crystal, case, functional, remark, result
2D heterojunction of monolayer BN and polar α-In2Se3-structured monolayer In2Te3, "√3×√3 on 1×1 cells, rotated by 30°, the polar layer strained to fit, the polar layer's dipole away from BN, which lies on its sixfold side", r²SCAN+rVV10, not checked against measurements, valence band maximum relative to the vacuum above (at 0.29 of the way from Γ to M in the supercell's folded zone) -5.609 eV; contribution of layer 1 from the bottom to the valence band maximum 99 %; contribution of layer 2 from the bottom to the valence band maximum 1 %; conduction band minimum relative to the vacuum above (at M in the supercell's folded zone) -4.613 eV; share of the CBM partial charge density in layer 1 from the bottom 100 %; share of the CBM partial charge density in layer 2 from the bottom 0.00 %
gas-phase dissociation BHMe2 → BHMe + CH3, -, CCSD(T)//ωB97X-D3(BJ), not checked against measurements, bond dissociation energy (BDE) at 0 K 4.42 eV
a-InGaZnO4 obtained at a quenching rate of 3 K ps⁻¹, "Ga atom (bonded to 4 O; 3.81 Å from the defect) at an O vacancy (charge 0; the missing O was bonded to 1 In and 2 Ga; nearest metals Ga at 1.5 Å, Ga at 1.7 Å, In at 2.4 Å, In at 3.2 Å and Ga at 3.6 Å)", LAK on r²SCAN geometries, such values missed their lab check; a learned potential made the glass, quadrupole interaction constant C_Q of the ⁷¹Ga nucleus 27.1 MHz
gas-phase reaction AlMe2(OiPr) + HF → AlMe2F + iPrOH, -, PBE0-D3(BJ), not checked against measurements, ΔH_rxn at 298 K -49.5 kJ mol⁻¹; reaction entropy at 298 K and 1 bar 36 J/(mol K)
clean (111) surface of platinum, "reaction Ru(chd)(CO)3 → Ru(chd)(CO)2* + CO* (Ru(chd)(CO)3 = tricarbonyl(1,3-cyclohexadiene)ruthenium), 1.07 nm² supercell", RPBE//r²SCAN+rVV10, not checked against measurements; its electronic state is in doubt, "energy change from isolated reactants to adsorbed products, surface annealed -1.42 eV"
a shorted capacitor of polar (Pca21) Hf0.5Zr0.5O2 (001) between N-ended NbN(111) electrodes, "8 cation planes thick, ordered alloy, rock-salt NbN strained to fit the film, abrupt single-domain model, polarization counted from cubic fluorite", RPBE on r²SCAN+rVV10 geometries, the same calculation in r2SCAN+rVV10 missed its lab check; an electrode reconstructed; includes any change in the interface's bonding, Φ_n(P away from electrode) − Φ_n(P toward electrode) -1.30 eV
the aqueous equilibrium [AsO2(OH)2]⁻ + C3H4O4 ⇌ [As(C3H2O4)(OH)4]⁻, "ligand, in any protonation state: malonate", PBE0-D3(BJ)/SMD//B3LYP-D4 with no outer waters, "not checked against measurements, and ωB97M-V/SMD's mean absolute error on binding constants is 8.1 log units", log K at 25 °C -2.1
pristine ruthenium (0001) substrate, "Cl atom (bonded to 3 Ru of the surface) of reacted BCl3 (split into BCl2 (on Ru) and Cl (on Ru)), 0.99 nm⁻² coverage", PBEsol ΔSCF on r²SCAN+rVV10 geometries, "its lab check passed, but had no case like this; other products may be lower", "Cl 2p3/2 binding energy (referenced to the Fermi level, calibrated to one measured line) 198.93 eV"